When gaseous ZnH(NiPr2) (name: (diisopropylamido)hydridozinc) is calculated with G0W0@ωB97X-D3(BJ)//ωB97X-D3(BJ) (remark: not checked against measurements), the binding energy of occupied level 2 counted down from the HOMO, degenerate levels counted once is 10.4 eV, the binding energy of occupied level 3 counted down from the HOMO, degenerate levels counted once is 11.7 eV, the binding energy of occupied level 4 counted down from the HOMO, degenerate levels counted once is 11.7 eV, the binding energy of occupied level 5 counted down from the HOMO, degenerate levels counted once is 12.0 eV, the binding energy of occupied level 6 counted down from the HOMO, degenerate levels counted once is 12.5 eV and the binding energy of occupied level 7 counted down from the HOMO, degenerate levels counted once is 12.6 eV.
We ran G0W0@ωB97X-D3(BJ)//ωB97X-D3(BJ) on gaseous ZnEtBr (name: bromo(ethyl)zinc) (remark: not checked against measurements) and found that its binding energy of occupied level 2 counted down from the HOMO, degenerate levels counted once is 10.5 eV, its binding energy of occupied level 3 counted down from the HOMO, degenerate levels counted once is 12.3 eV, its binding energy of occupied level 4 counted down from the HOMO, degenerate levels counted once is 12.8 eV, its binding energy of occupied level 5 counted down from the HOMO, degenerate levels counted once is 13.2 eV, its binding energy of occupied level 6 counted down from the HOMO, degenerate levels counted once is 14.8 eV and its binding energy of occupied level 7 counted down from the HOMO, degenerate levels counted once is 15.4 eV.
We ran G0W0@ωB97X-D3(BJ)//ωB97X-D3(BJ) on gaseous SnCl2(thf) (name: dichloro(tetrahydrofuran)tin) (remark: not checked against measurements) and found that its binding energy of occupied level 2 counted down from the HOMO, degenerate levels counted once is 10.5 eV, its binding energy of occupied level 3 counted down from the HOMO, degenerate levels counted once is 10.8 eV, its binding energy of occupied level 4 counted down from the HOMO, degenerate levels counted once is 11.0 eV, its binding energy of occupied level 5 counted down from the HOMO, degenerate levels counted once is 11.3 eV, its binding energy of occupied level 6 counted down from the HOMO, degenerate levels counted once is 11.5 eV and its binding energy of occupied level 7 counted down from the HOMO, degenerate levels counted once is 12.0 eV.
We ran G0W0@ωB97X-D3(BJ)//ωB97X-D3(BJ) on gaseous InCl2(OPh) (name: dichloro(phenoxo)indium) (remark: not checked against measurements) and found that its binding energy of occupied level 2 counted down from the HOMO, degenerate levels counted once is 9.4 eV, its binding energy of occupied level 3 counted down from the HOMO, degenerate levels counted once is 11.2 eV, its binding energy of occupied level 4 counted down from the HOMO, degenerate levels counted once is 12.0 eV, its binding energy of occupied level 5 counted down from the HOMO, degenerate levels counted once is 12.2 eV, its binding energy of occupied level 6 counted down from the HOMO, degenerate levels counted once is 12.8 eV and its binding energy of occupied level 7 counted down from the HOMO, degenerate levels counted once is 12.9 eV.
We ran G0W0@ωB97X-D3(BJ)//ωB97X-D3(BJ) on gaseous SnCl2(NH2)2 (name: diamidodichlorotin) (remark: not checked against measurements) and found that its binding energy of occupied level 2 counted down from the HOMO, degenerate levels counted once is 11.9 eV, its binding energy of occupied level 3 counted down from the HOMO, degenerate levels counted once is 12.1 eV, its binding energy of occupied level 4 counted down from the HOMO, degenerate levels counted once is 12.1 eV, its binding energy of occupied level 5 counted down from the HOMO, degenerate levels counted once is 13.3 eV, its binding energy of occupied level 6 counted down from the HOMO, degenerate levels counted once is 13.9 eV and its binding energy of occupied level 7 counted down from the HOMO, degenerate levels counted once is 14.0 eV.
When gaseous ZnBrI (name: bromoiodozinc) is calculated with G0W0@ωB97X-D3(BJ)//ωB97X-D3(BJ) (remark: not checked against measurements), the binding energy of occupied level 2 counted down from the HOMO, degenerate levels counted once is 11.1 eV, the binding energy of occupied level 3 counted down from the HOMO, degenerate levels counted once is 11.6 eV, the binding energy of occupied level 4 counted down from the HOMO, degenerate levels counted once is 13.1 eV, the binding energy of occupied level 5 counted down from the HOMO, degenerate levels counted once is 18.5 eV, the binding energy of occupied level 6 counted down from the HOMO, degenerate levels counted once is 18.7 eV and the binding energy of occupied level 7 counted down from the HOMO, degenerate levels counted once is 21.4 eV.